{"formula": "rhombohedral CdHfO3", "sg": "R32", "case": "R3 atomic arrangement with 12% mixed pairs", "xc": "PBEsol", "energy of formation [eV per atom]": -2.4}
{"formula": "monoclinic Ta2TiW8", "sg": "C2/m", "xc": "PET-MAD-S 1.6 (machine-learned potential)", "volume [Å³ per atom]": 16}
{"formula": "cubic AlCrFe2", "sg": "F-43m", "xc": "SevenNet-0 (machine-learned potential)", "shear modulus (Hill average) [GPa]": 23.94, "Young's modulus (Hill average) [GPa]": 67.65, "elastic constant C11 [GPa]": 142.6, "elastic constant C12 [GPa]": 122.9, "elastic constant C44 [GPa]": 42.76, "Poisson's ratio (Hill average)": 0.413}
{"formula": "CdZnTe2", "sg": "Pm", "xc": "HSE06", "theoretical smallest direct gap [eV]": 1.768}
{"formula": "rhombohedral HgLaSSb", "sg": "R-3m", "case": "(0001) in-plane biaxial strain of -2.4%", "xc": "r2SCAN", "lattice constant a [Å]": 4.638, "lattice constant c [Å]": 36.43, "density [g/cm³]": 7.243, "mean distance to the nearest neighbour [Å]": 2.805, "shortest distance from S to its first shell of neighbours [Å]": 2.798, "longest distance from S to its first shell of neighbours [Å]": 2.934}
{"formula": "tetragonal Cr2TiV5", "sg": "I4/mmm", "xc": "r2SCAN+rVV10", "remark": "doubtful: a missing or small moment may come from starting with too little spin, or none", "volume [Å³ per atom]": 13}
{"formula": "orthorhombic NiOsPtRh", "sg": "Pmmm", "case": "(010) in-plane biaxial strain of +2.4%", "xc": "r2SCAN", "theoretical band gap [eV]": 0.0}
{"formula": "rhombohedral Ag4As2Cd", "sg": "R-3m", "xc": "HSE06", "remark": "doubtful: it includes the strain energy of another functional's geometry", "energy of formation [eV per atom]": 0.1}
{"formula": "LiSnNO", "sg": "Pmmn", "xc": "PBE0-1/3", "theoretical smallest direct gap [eV]": 3.764}
{"formula": "BeMg2Se2Te", "sg": "P3m1", "xc": "MACE-MPA-0 (machine-learned potential)", "elastic constant C44 [GPa]": 17.65, "Poisson's ratio (Hill average)": 0.313, "longitudinal speed of sound in a polycrystal [km/s]": 4.803, "transverse speed of sound in a polycrystal [km/s]": 2.506, "elastic Debye temperature [K]": 282.9}
{"formula": "FeB-type BTi", "xc": "PBEsol", "density of states within about 0.2 eV of the Fermi level [states/eV per atom]": 0.498}
{"formula": "Mg2LaTaO6", "sg": "R3", "xc": "MACE-MPA-0 (machine-learned potential)", "lowest optical phonon at the zone centre (negative if imaginary) [cm⁻¹]": 112.5}
{"formula": "trigonal AsLu2Te", "sg": "P-3m1", "xc": "PBEsol", "energy of formation [eV per atom]": -1.3}
{"formula": "cubic CoMnRhSi", "sg": "F-43m", "case": "-3% (001) biaxial strain, out-of-plane dimension fixed", "xc": "r2SCAN", "mean in-plane stress, positive in tension [GPa]": -17.32}
{"formula": "tetragonal CrO6W", "sg": "P4/nmm", "case": "at the lattice parameters of WMoO6", "xc": "r2SCAN", "density of states within about 0.4 eV of the Fermi level [states/eV per atom]": 0.153}
{"formula": "orthorhombic Hg2MgSe4Zn", "sg": "Aem2", "xc": "PET-MAD-S 1.6 (machine-learned potential)", "bulk modulus [GPa]": 50}
{"formula": "tetragonal ordered Hf0.5Zr0.5B", "sg": "P4/mmm", "xc": "vdW-DF-C09", "density of states within about 0.2 eV of the Fermi level [states/eV per atom]": 0.564, "mean Fermi velocity [10⁵ m/s]": 6.587}
{"formula": "tetragonal BMg3N3", "sg": "P4/mmm", "case": "ε_[001] = +1.5%, uniaxial", "xc": "MS1", "energy relative to the unstrained cell [meV/atom]": 1.789, "uniaxial stress, positive in tension [GPa]": 3.869}
{"formula": "Ba4Sr3MgGe4", "sg": "Pm", "xc": "MGGAC", "theoretical band gap [eV]": 0.6}
{"formula": "monoclinic Fe3Ni3Pt4Ru2", "sg": "P2/m", "xc": "PBEsol", "remark": "not the ground state", "mean distance from the Ru site to its 12 nearest neighbours [Å]": 2.619}
{"formula": "tetragonal Br2Cl4TeTl2", "sg": "I4/mmm", "xc": "PBEsol", "volume [Å³ per atom]": 29}
{"formula": "trigonal Al3In3P5Sb", "sg": "P3m1", "xc": "LAK", "remark": "doubtful: it includes the strain energy of another functional's geometry", "energy of formation [eV per atom]": -0.5}
{"formula": "monoclinic C3Ge3Si4", "sg": "Cm", "case": "(100) in-plane biaxial strain of +1%", "xc": "PET-OMAD-S (machine-learned potential)", "volume [Å³ per atom]": 14}
{"formula": "monoclinic CsRb3Sn2Zn2", "sg": "Pm", "xc": "HSE12s", "theoretical smallest direct gap [eV]": 0.845}